DFT results

[PBEsol ΔSCF on r²SCAN+rVV10 geometries] clean W(110), surface W atom (bonded to 10 W, and to N of the adsorbate; 0.1 Å above the adsorbate-free surface's top heavy atom) beside intact adsorbed NEt3, coverage 0.88 per nm² (remark: its lab check passed, but had no case like this): binding energy of the W 4f7/2 photoemission line (zero at the Fermi level, calibrated using one measured line) = 31.30 eV, XPS chemical shift of W 4f7/2 from the substrate component = -0.09 eV
[r²SCAN ΔSCF] W(110)/m-HfO₂(010)/W(110) (+5.6 O/nm²), W atom (bonded to 1 H at 1.84 Å and 10 W at 2.65 to 3.18 Å; bonded to the added H; 2.1 Å into the electrode from the electrode's outer plane) at interstitial H (3.3 Å into the electrode from the electrode's outer plane) in a stack (remark: atoms' shifts narrowly missed their lab check; one small model of the interface): W 4f7/2 CEBE (zero at EF, scale calibrated to one measured line) = 31.29 eV, W 4f core-level shift (CLS) referenced to the mean binding energy within the electrode in the absence of the defect = 0.19 eV